Within HSE06 hybrid DFT, Al7InP8 [P-3m1] (remark: doubtful: it includes the strain energy of another functional's geometry) is found to have an energy of mixing from AlP and InP in the P63/mmc structure of 33.68 meV/atom.